Computed values

Al₂Pt (Fm3̄m), suspended (110)-oriented film, 0.83 nm in thickness,, thickness of 4 atomic planes by PBEsol on rescaled r²SCAN geometries (remark: not checked against measurements) => energy per atom relative to the bulk crystal at 0 K 0.386 eV atom⁻¹, effective surface energy γ_eff at 0 K (excess energy per nominal area) 1.51 J m⁻²
Ti (P6₃/mmc), suspended (0001)-oriented film, 2.32 nm in thickness,, thickness of 10 atomic planes by PBEsol on rescaled r²SCAN geometries (remark: not checked against measurements) => energy per atom relative to the bulk crystal at 0 K 0.198 eV atom⁻¹, effective surface energy γ_eff at 0 K (excess energy per nominal area) 2.17 J m⁻²
W₂N (I4₁/amd), suspended (001)-oriented film, 0.39 nm in thickness,, 6-atomic-layer slab, W-terminated on both sides, unrelaxed spacing of 0.14 Å to the subsurface N layer by PBEsol on rescaled r²SCAN geometries (remark: not checked against measurements) => energy per atom relative to the bulk crystal at 0 K 0.780 eV atom⁻¹, effective surface energy γ_eff at 0 K (excess energy per nominal area) 2.05 J m⁻²
AlNb₃ (Pm3̄n), isolated [111] nanowire with a diameter of 0.63 nm, made, 16-atom Al₄Nb₁₂ repeat unit by PBEsol on rescaled r²SCAN geometries (remark: not checked against measurements; partly reconstructed from the ideal cut) => energy per atom relative to the bulk crystal at 0 K 1.738 eV atom⁻¹, effective surface energy γ_eff at 0 K (excess energy per nominal area) 2.53 J m⁻²
HfSi2 (Cmcm), free-standing 3.16 nm thick (010) film, 21 atomic layers, both faces Si-terminated and cut 2.10 Å above the next Hf layer by RPBE on rescaled r²SCAN geometries (remark: not checked against measurements) => energy ΔE above the bulk crystal at T = 0 K with diamond-phase Si as the reservoir for atoms in excess of stoichiometry 0.105 eV atom⁻¹, nominal-area surface energy γ (0 K, excess atoms at the chemical potential of bulk Si in the diamond structure) 1.61 J m⁻²